At the CCSD(T)//ωB97X-D3(BJ) level, the gas-phase ligand exchange TiCpCl3 + AlH3 → TiHCl3 + AlH2Cp (remark: not checked against measurements) shows a reaction enthalpy at 298 K of 130.0 kJ/mol.
At the r2SCAN with semicore states level, an O atom (bonded to 1 In and 3 Zn at 1.96 to 2.13 Å) in In-Zn-O in the amorphous phase (In:Zn at. ratio 1:2) (melt-quench model no. 6, without defects) (remark: such values missed their lab check; a learned potential made the glass) shows a quadrupole coupling C_Q of ¹⁷O of 3.50 MHz.
At the r2SCAN+rVV10 level, Si,Ti-codoped polar orthorhombic HfO2 (Pca2₁) with 3.12% Si and 3.12% Ti on the cation sites (fully relaxed, one Hf30SiTiO64 SQS, uniform shift-across (SA) switching path through Pbcm, O passing through the cation planes) shows a mean travel of the anions relative to the cations of 0.746 Å and an effective charge of an anion over its travel of -2.05 e.
According to DD-RSH-CAM, Pb at the Cd position (Pb_Cd) in wurtzite CdSe has an emission width at 300 K (electron capture at charge +1) of 0.35 eV.
According to PBEsol on r2SCAN+rVV10 geometries, a freestanding (111)-oriented ZrO2 thin film 6 cation layers thick, cut from the ferroelectric orthorhombic Pca2_1 phase (polar axis c, with 1 × (OH⁻ added on the positive face and H⁺ added on the negative face), doped with 1 Al for Zr and 1 interstitial H per 46 Å² cell, dopants in the outermost cation layer at the polarization's positive face) (remark: not checked against measurements; sensitive to the arrangement of H) has a change on doping in the vacuum-level step (polarization's positive face minus polarization's negative face) of 0.26 eV.
According to r2SCAN on r2SCAN+rVV10 geometries, a C atom (in C6H14O2Ti; bonded to H, O and 2 C; C-O 1.45 Å, C-C 1.52 Å) of the adsorbed product of the step O-H* + O-Ti(OiPr)3* → (O)2Ti(OiPr)2* + iPrOH (earlier: Ti(OiPr)4 binds at O-H and loses OiPr as iPrOH) on hydroxylated monoclinic HfO2 (-111) facet with 2.3 terminal OH and 2.3 μ-OH groups per nm² (adsorbed at an areal density of 0.76/nm²) (remark: the product may have lower forms) has a Bader charge of C (ground state) of 0.49 e, a Bader charge of C (with the core hole, counting its charge) of -0.59 e and an adsorbate's gain of Bader electrons with the core hole (which overstates the charge transfer) of 0.18.
At the LAK on r2SCAN geometries level, an O atom (bonded to 1 Ga and 3 Zn; 2.77 Å from the defect) at an O vacancy (charge 0; the missing O was bonded to 5 Zn; nearest metals Zn at 1.9 Å, Zn at 2.0 Å, Zn at 2.1 Å, Zn at 2.4 Å and Zn at 2.6 Å) in Ga-Zn-O in the amorphous phase (Ga:Zn at. ratio 1:5) (remark: such values missed their lab check; a learned potential made the glass) shows a quadrupole coupling C_Q of ¹⁷O of -3.29 MHz.
According to HSE06 hybrid DFT, the B-S pair (B_Si–S_O) in α-quartz SiO2 (charge +2, spin 1/2, about C1 symmetry, nucleus: O with 2 Si at 1.62 Å, 2.83 Å from the atom with the most spin) has an isotropic ¹⁷O hyperfine coupling a of -14.9 MHz, an axial ¹⁷O hyperfine coupling b (A∥ = a + 2b) of -4.69 MHz, a quadrupole coupling eQVzz/h of ¹⁷O of -5.18 MHz, a field-gradient asymmetry η of 0.29, a net spin on the atom (in its Voronoi cell) of 0.031 electrons and a net s spin on the atom (in its PAW sphere) of 0.002 electrons.
At the harmonic transition-state theory on RPBE//rev-vdW-DF2 level, the reaction Cu(dmap)2* → Cu(CH3N(CH2)CH2CH(CH3)O)(dmap)* + H* on Al/Cu-terminated θ-CuAl2(101) (dmap: 1-dimethylamino-2-propoxide) (remark: it probably has a faster way to split) shows a log10 of the reaction probability per collision from the gas (300 °C) of -5.9.
According to HISS, Ni on La's site in hexagonal La2O3 (space group P-3m1) (net spin 4 μB at charge +1 and 3 μB at charge 0) (remark: the same atoms are lower as another defect; the host also self-traps holes; from an extrapolated curve; such barriers missed their lab check, and real ones can be far lower) has a classical capture barrier from the configuration-coordinate curves (hole capture at charge 0) of 0.00 eV.
According to transition-state theory on r2SCAN+rVV10, the reaction GaCH3(g) + H* → GaH(CH3)* (insertion in a surface bond) at a surface Ge atom next to Ge on H-terminated Si(001)-(2×1) (2.36 nm² surface cell) (remark: not checked against measurements) has a log10 of the rate constant of crossing the barrier in s⁻¹ (from the adsorbed state, 800 °C) of 9.0 and a log10 of the rate constant of crossing the barrier in s⁻¹ (from the adsorbed state, 1000 °C) of 9.5.
At the r2SCAN on HSE06 geometries level, Cr at the B position (Cr_B) in BN (space group F-43m, cubic) (charge -1, spin 2, about Cs symmetry, nucleus: B with 4 N at 1.50 to 1.58 Å, 2.61 Å from the atom with the most spin) shows a quadrupole coupling eQVzz/h of ¹¹B of -0.50 MHz and a net spin on the atom (in its Voronoi cell) of 0.028 electrons.